DFT results

1. CrZrSbO$_6$ [P4$_2$nm], temperature: 300 K: r2SCAN+U lattice thermal conductivity 17 W/(m K), isotopically pure lattice thermal conductivity 17 W/(m K), lattice thermal conductivity in 100 nm grains 9.3 W/(m K), lattice thermal diffusivity 6.3 mm²/s, isochoric heat capacity 2.64 MJ/(m³ K), heat capacity weighted anharmonic linewidth percent of frequency 1.0
2. La$_2$O$_2$(O$_2$) [C2/m], temperature: 300 K: DFT-r2SCAN lattice thermal conductivity (a) 7.3 W/(m K), lattice thermal conductivity (b) 7.4 W/(m K), lattice thermal conductivity (c) 6.0 W/(m K)
3. trigonal Cr$_2$S$_3$, temperature: 300 K: DFT-r2SCAN lattice thermal conductivity 14 W/(m K), isotopically pure lattice thermal conductivity 14 W/(m K), lattice thermal conductivity in 100 nm grains 7.4 W/(m K), lattice thermal diffusivity 6.5 mm²/s, isochoric heat capacity 2.10 MJ/(m³ K), heat capacity weighted anharmonic linewidth percent of frequency 0.54; vs measured: Cr2S3 (phase not stated): thermal conductivity = 2.43 W/(m K)
4. ordered Ge$_{0.125}$Si$_{0.875}$ [P$\bar{4}$3m], temperature: 600 K: DFT-r2SCAN lattice thermal conductivity 30 W/(m K), isotopically pure lattice thermal conductivity 32 W/(m K), lattice thermal conductivity in 100 nm grains 14 W/(m K), lattice thermal diffusivity 16 mm²/s, isochoric heat capacity 1.91 MJ/(m³ K), heat capacity weighted anharmonic linewidth percent of frequency 0.71
5. rhombohedral Al$_4$C$_3$, temperature: 300 K: DFT-r2SCAN lattice thermal conductivity 28 W/(m K), isotopically pure lattice thermal conductivity 29 W/(m K), lattice thermal conductivity in 100 nm grains 17 W/(m K), lattice thermal diffusivity 12 mm²/s, isochoric heat capacity 2.38 MJ/(m³ K), heat capacity weighted anharmonic linewidth percent of frequency 1.2
6. KLi$_4$NbO$_5$ [P$\bar{1}$], temperature: 600 K: DFT-r2SCAN lattice thermal conductivity 1.6 W/(m K), isotopically pure lattice thermal conductivity 1.6 W/(m K), lattice thermal conductivity in 100 nm grains 1.6 W/(m K), lattice thermal diffusivity 0.47 mm²/s, isochoric heat capacity 3.51 MJ/(m³ K), heat capacity weighted anharmonic linewidth percent of frequency 7.8
7. ordered Mg$_{0.25}$Hg$_{0.25}$Zn$_{0.5}$S [I$\bar{4}$2m], temperature: 300 K: DFT-r2SCAN lattice thermal conductivity (a) 4.0 W/(m K), lattice thermal conductivity (b) 4.0 W/(m K), lattice thermal conductivity (c) 3.2 W/(m K)
8. MgHgS2 [P3m1], at 300 K: DFT-r2SCAN lattice thermal conductivity (a) 4.3 W/(m K), lattice thermal conductivity (b) 4.3 W/(m K), lattice thermal conductivity (c) 1.8 W/(m K)
9. PdCrTiO6 [P42nm], at 300 K: DFT-r2SCAN lattice thermal conductivity (a) 6.1 W/(m K), lattice thermal conductivity (b) 6.1 W/(m K), lattice thermal conductivity (c) 4.0 W/(m K)
10. CaSi$_2$O$_5$ [P$\bar{1}$], temperature: 300 K: DFT-r2SCAN lattice thermal conductivity 6.7 W/(m K), isotopically pure lattice thermal conductivity 6.8 W/(m K), lattice thermal conductivity in 100 nm grains 4.8 W/(m K), lattice thermal diffusivity 2.6 mm²/s, isochoric heat capacity 2.56 MJ/(m³ K), heat capacity weighted anharmonic linewidth percent of frequency 1.3
11. Sr$_3$P$_3$N$_7$ [P2/c], temperature: 300 K: DFT-r2SCAN lattice thermal conductivity (a) 5.6 W/(m K), lattice thermal conductivity (b) 2.9 W/(m K), lattice thermal conductivity (c) 6.7 W/(m K)
12. NdCrO$_3$ [Pnma], temperature: 600 K: r2SCAN+U lattice thermal conductivity 4.3 W/(m K), isotopically pure lattice thermal conductivity 4.3 W/(m K), lattice thermal conductivity in 100 nm grains 3.0 W/(m K), lattice thermal diffusivity 1.3 mm²/s, isochoric heat capacity 3.34 MJ/(m³ K), heat capacity weighted anharmonic linewidth percent of frequency 3.6